DFT results

transition-state theory on CCSD(T)//PBE0-D3(BJ) gives the gas-phase reaction SiMe3(NMe2) + NH3 → SiMe2(NH2)(NMe2) + CH4 (remark: not checked against measurements; the barrier from the reactants' complex may be much higher) a log10 of the pseudo-first-order rate constant in s⁻¹ at 100 Pa of co-reactant and 200 °C of -22.1, a log10 of the pseudo-first-order rate constant in s⁻¹ at 100 Pa of co-reactant and 300 °C of -17.9 and a log10 of the pseudo-first-order rate constant in s⁻¹ at 100 Pa of co-reactant and 400 °C of -14.9.

transition-state theory on ωB97M(2)//PBE0-D3(BJ) gives the gas-phase reaction Co(iPr-amd)3 + H2O → Co(OH)(iPr-amd)2 + HiPr-amd (iPr-amd: N,N'-diisopropylacetamidinato) (remark: not checked against measurements; the saddle lies below the separated products; a ground state's spin is unsure; the products need a change of spin; the barrier from the reactants' complex may be much higher) a log10 of the pseudo-first-order rate constant in s⁻¹ at 100 Pa of co-reactant and 200 °C of -8.5, a log10 of the pseudo-first-order rate constant in s⁻¹ at 100 Pa of co-reactant and 300 °C of -6.6 and a log10 of the pseudo-first-order rate constant in s⁻¹ at 100 Pa of co-reactant and 400 °C of -5.3.

transition-state theory on ωB97M(2)//PBE0-D3(BJ) gives the gas-phase reaction ZrEt4 + H2O → ZrEt3(OH) + C2H6 (remark: not checked against measurements; the reactants first form a complex; the barrier from the reactants' complex may be much higher) a log10 of the pseudo-first-order rate constant in s⁻¹ at 100 Pa of co-reactant and 200 °C of 3.4, a log10 of the pseudo-first-order rate constant in s⁻¹ at 100 Pa of co-reactant and 300 °C of 3.1 and a log10 of the pseudo-first-order rate constant in s⁻¹ at 100 Pa of co-reactant and 400 °C of 2.9.

transition-state theory on r2SCAN-D4//PBE0-D3(BJ) gives the gas-phase reaction Co(EtCp)2 + HF → Co(EtCp)F + EtCpH (remark: not checked against measurements; the saddle lies below the separated products; a ground state's spin is unsure; the products need a change of spin; the barrier from the reactants' complex may be much higher) a log10 of the pseudo-first-order rate constant in s⁻¹ at 100 Pa of co-reactant and 200 °C of -4.2, a log10 of the pseudo-first-order rate constant in s⁻¹ at 100 Pa of co-reactant and 300 °C of -3.0 and a log10 of the pseudo-first-order rate constant in s⁻¹ at 100 Pa of co-reactant and 400 °C of -2.1.

transition-state theory on CCSD(T)//PBE0-D3(BJ) predicts that the gas-phase reaction HfF4 + H2O → HfF3(OH) + HF (remark: not checked against measurements; the saddle lies below the separated products; the barrier from the reactants' complex may be much higher) has a log10 of the pseudo-first-order rate constant in s⁻¹ at 100 Pa of co-reactant and 200 °C of 2.8, a log10 of the pseudo-first-order rate constant in s⁻¹ at 100 Pa of co-reactant and 300 °C of 2.9 and a log10 of the pseudo-first-order rate constant in s⁻¹ at 100 Pa of co-reactant and 400 °C of 3.0.

transition-state theory on PBE0-D3(BJ) gives the gas-phase reaction Al(tBu)3 + NH3 → Al(tBu)2(NH2) + isobutane (remark: not checked against measurements; the barrier from the reactants' complex may be much higher) a log10 of the pseudo-first-order rate constant in s⁻¹ at 100 Pa of co-reactant and 200 °C of 2.2, a log10 of the pseudo-first-order rate constant in s⁻¹ at 100 Pa of co-reactant and 300 °C of 2.3 and a log10 of the pseudo-first-order rate constant in s⁻¹ at 100 Pa of co-reactant and 400 °C of 2.3.

transition-state theory on ωB97M-V//PBE0-D3(BJ) gives the gas-phase reaction SiMe2Cl2 + H2O → SiMe2Cl(OH) + HCl (remark: not checked against measurements; the barrier from the reactants' complex may be much higher) a log10 of the pseudo-first-order rate constant in s⁻¹ at 100 Pa of co-reactant and 200 °C of -4.7, a log10 of the pseudo-first-order rate constant in s⁻¹ at 100 Pa of co-reactant and 300 °C of -3.5 and a log10 of the pseudo-first-order rate constant in s⁻¹ at 100 Pa of co-reactant and 400 °C of -2.6.

transition-state theory on CCSD(T)//PBE0-D3(BJ) gives the gas-phase reaction SiEt4 + H2S → SiEt3(SH) + C2H6 (remark: not checked against measurements; the barrier from the reactants' complex may be much higher) a log10 of the pseudo-first-order rate constant in s⁻¹ at 100 Pa of co-reactant and 200 °C of -21.2, a log10 of the pseudo-first-order rate constant in s⁻¹ at 100 Pa of co-reactant and 300 °C of -17.0 and a log10 of the pseudo-first-order rate constant in s⁻¹ at 100 Pa of co-reactant and 400 °C of -14.0.

transition-state theory on ωB97M(2)//PBE0-D3(BJ) predicts that the gas-phase reaction Ti(C5Me5)(OMe)3 + H2O → Ti(OH)(OMe)3 + C5Me5H (remark: not checked against measurements; the barrier from the reactants' complex may be much higher) has a log10 of the pseudo-first-order rate constant in s⁻¹ at 100 Pa of co-reactant and 200 °C of -11.4, a log10 of the pseudo-first-order rate constant in s⁻¹ at 100 Pa of co-reactant and 300 °C of -9.0 and a log10 of the pseudo-first-order rate constant in s⁻¹ at 100 Pa of co-reactant and 400 °C of -7.3.

transition-state theory on ωB97M-V//PBE0-D3(BJ) predicts that the gas-phase reaction SeEt2 + H2O → SeEt(OH) + C2H6 (remark: not checked against measurements; the barrier from the reactants' complex may be much higher) has a log10 of the pseudo-first-order rate constant in s⁻¹ at 100 Pa of co-reactant and 200 °C of -36.5, a log10 of the pseudo-first-order rate constant in s⁻¹ at 100 Pa of co-reactant and 300 °C of -29.6 and a log10 of the pseudo-first-order rate constant in s⁻¹ at 100 Pa of co-reactant and 400 °C of -24.7.

transition-state theory on r2SCAN-D4//PBE0-D3(BJ) gives the gas-phase reaction MoBr4 + SiH4 → MoHBr3 + SiH3Br (remark: not checked against measurements; oxidative addition wasn't searched) a log10 of the pseudo-first-order rate constant in s⁻¹ at 100 Pa of co-reactant and 200 °C of -7.1, a log10 of the pseudo-first-order rate constant in s⁻¹ at 100 Pa of co-reactant and 300 °C of -5.2 and a log10 of the pseudo-first-order rate constant in s⁻¹ at 100 Pa of co-reactant and 400 °C of -3.9.

transition-state theory on PBE0-D3(BJ) predicts that the gas-phase reaction Sn(iPr)(NMe2)3 + HF → Sn(iPr)F(NMe2)2 + HNMe2 (remark: not checked against measurements; the reactants first form a complex; the barrier from the reactants' complex may be much higher; at the collision or kT/h limit) has a log10 of the pseudo-first-order rate constant in s⁻¹ at 100 Pa of co-reactant and 400 °C of 6.9.

transition-state theory on PBE0-D3(BJ) gives the gas-phase reaction Ir(dmap)3 + H2O → Ir(OH)(dmap)2 + Hdmap (dmap: 1-dimethylamino-2-propoxo) (remark: not checked against measurements; the saddle lies below the separated products; the barrier from the reactants' complex may be much higher) a log10 of the pseudo-first-order rate constant in s⁻¹ at 100 Pa of co-reactant and 200 °C of 2.8, a log10 of the pseudo-first-order rate constant in s⁻¹ at 100 Pa of co-reactant and 300 °C of 2.8 and a log10 of the pseudo-first-order rate constant in s⁻¹ at 100 Pa of co-reactant and 400 °C of 2.7.

transition-state theory on ωB97M(2)//PBE0-D3(BJ) predicts that the gas-phase reaction Ge(OiPr)4 + HF → GeF(OiPr)3 + iPrOH (remark: not checked against measurements; the barrier from the reactants' complex may be much higher) has a log10 of the pseudo-first-order rate constant in s⁻¹ at 100 Pa of co-reactant and 200 °C of -0.3, a log10 of the pseudo-first-order rate constant in s⁻¹ at 100 Pa of co-reactant and 300 °C of 0.3 and a log10 of the pseudo-first-order rate constant in s⁻¹ at 100 Pa of co-reactant and 400 °C of 0.7.

transition-state theory on CCSD(T)//PBE0-D3(BJ) gives the gas-phase reaction Mg(EtCp)2 + HF → Mg(EtCp)F + EtCpH (remark: not checked against measurements; the reactants first form a complex; the barrier from the reactants' complex may be much higher) a log10 of the pseudo-first-order rate constant in s⁻¹ at 100 Pa of co-reactant and 200 °C of 5.1, a log10 of the pseudo-first-order rate constant in s⁻¹ at 100 Pa of co-reactant and 300 °C of 4.7 and a log10 of the pseudo-first-order rate constant in s⁻¹ at 100 Pa of co-reactant and 400 °C of 4.5.

transition-state theory on ωB97M(2)//PBE0-D3(BJ) predicts that the gas-phase reaction PH3 + H2O → PH2(OH) + H2 (remark: not checked against measurements; the barrier from the reactants' complex may be much higher) has a log10 of the pseudo-first-order rate constant in s⁻¹ at 100 Pa of co-reactant and 200 °C of -27.9, a log10 of the pseudo-first-order rate constant in s⁻¹ at 100 Pa of co-reactant and 300 °C of -22.5 and a log10 of the pseudo-first-order rate constant in s⁻¹ at 100 Pa of co-reactant and 400 °C of -18.6.

transition-state theory on ωB97M-V gives the gas-phase reaction RhCl(PF3)2 + H2 → RhH(PF3)2 + HCl (remark: not checked against measurements; the saddle lies below the separated products; oxidative addition wasn't searched) a log10 of the pseudo-first-order rate constant in s⁻¹ at 100 Pa of co-reactant and 200 °C of -0.2, a log10 of the pseudo-first-order rate constant in s⁻¹ at 100 Pa of co-reactant and 300 °C of 1.2 and a log10 of the pseudo-first-order rate constant in s⁻¹ at 100 Pa of co-reactant and 400 °C of 2.3.

transition-state theory on r2SCAN-D4//PBE0-D3(BJ) predicts that the gas-phase reaction Rh(iPr-amd)(chd) + NH3 → Rh(NH2)(chd) + HiPr-amd (chd: 1,3-cyclohexadiene, iPr-amd: N,N'-diisopropylacetamidinato) (remark: not checked against measurements; the saddle lies below the separated products; the barrier from the reactants' complex may be much higher) has a log10 of the pseudo-first-order rate constant in s⁻¹ at 100 Pa of co-reactant and 200 °C of -2.1, a log10 of the pseudo-first-order rate constant in s⁻¹ at 100 Pa of co-reactant and 300 °C of 0.0 and a log10 of the pseudo-first-order rate constant in s⁻¹ at 100 Pa of co-reactant and 400 °C of 1.4.

transition-state theory on r2SCAN-D4//PBE0-D3(BJ) gives the gas-phase reaction SeCl2 + NH3 → SeCl(NH2) + HCl (remark: not checked against measurements; the saddle lies below the separated products; the barrier from the reactants' complex may be much higher) a log10 of the pseudo-first-order rate constant in s⁻¹ at 100 Pa of co-reactant and 200 °C of 2.6, a log10 of the pseudo-first-order rate constant in s⁻¹ at 100 Pa of co-reactant and 300 °C of 2.6 and a log10 of the pseudo-first-order rate constant in s⁻¹ at 100 Pa of co-reactant and 400 °C of 2.6.

transition-state theory on r2SCAN-D4//PBE0-D3(BJ) predicts that the gas-phase reaction Al(iPr)3 + H2O → Al(iPr)2(OH) + C3H8 (remark: not checked against measurements; the reactants first form a complex; the barrier from the reactants' complex may be much higher) has a log10 of the pseudo-first-order rate constant in s⁻¹ at 100 Pa of co-reactant and 200 °C of 5.6, a log10 of the pseudo-first-order rate constant in s⁻¹ at 100 Pa of co-reactant and 300 °C of 4.9 and a log10 of the pseudo-first-order rate constant in s⁻¹ at 100 Pa of co-reactant and 400 °C of 4.4.

transition-state theory on PBE0-D3(BJ) gives the gas-phase reaction AlMe2Cl + H2O → AlMeCl(OH) + CH4 (remark: not checked against measurements; the reactants first form a complex; the barrier from the reactants' complex may be much higher) a log10 of the pseudo-first-order rate constant in s⁻¹ at 100 Pa of co-reactant and 200 °C of 4.3, a log10 of the pseudo-first-order rate constant in s⁻¹ at 100 Pa of co-reactant and 300 °C of 4.0 and a log10 of the pseudo-first-order rate constant in s⁻¹ at 100 Pa of co-reactant and 400 °C of 3.8.

transition-state theory on ωB97M-V//PBE0-D3(BJ) gives the gas-phase reaction BiCl3 + H2O → BiCl2(OH) + HCl (remark: not checked against measurements; the saddle lies below the separated products; the barrier from the reactants' complex may be much higher) a log10 of the pseudo-first-order rate constant in s⁻¹ at 100 Pa of co-reactant and 200 °C of -1.4, a log10 of the pseudo-first-order rate constant in s⁻¹ at 100 Pa of co-reactant and 300 °C of -0.6 and a log10 of the pseudo-first-order rate constant in s⁻¹ at 100 Pa of co-reactant and 400 °C of -0.1.

transition-state theory on PBE0-D3(BJ) gives the gas-phase reaction Al(NEt2)3 + NH3 → Al(NH2)(NEt2)2 + HNEt2 (remark: not checked against measurements; the saddle lies below the separated products; the reactants first form a complex; the barrier from the reactants' complex may be much higher) a log10 of the pseudo-first-order rate constant in s⁻¹ at 100 Pa of co-reactant and 200 °C of 5.6, a log10 of the pseudo-first-order rate constant in s⁻¹ at 100 Pa of co-reactant and 300 °C of 5.0 and a log10 of the pseudo-first-order rate constant in s⁻¹ at 100 Pa of co-reactant and 400 °C of 4.5.

transition-state theory on r2SCAN-D4//PBE0-D3(BJ) gives the gas-phase reaction TaEt5 + H2S → TaEt4(SH) + C2H6 (remark: not checked against measurements; the barrier from the reactants' complex may be much higher) a log10 of the pseudo-first-order rate constant in s⁻¹ at 100 Pa of co-reactant and 200 °C of -0.8, a log10 of the pseudo-first-order rate constant in s⁻¹ at 100 Pa of co-reactant and 300 °C of -0.4 and a log10 of the pseudo-first-order rate constant in s⁻¹ at 100 Pa of co-reactant and 400 °C of -0.1.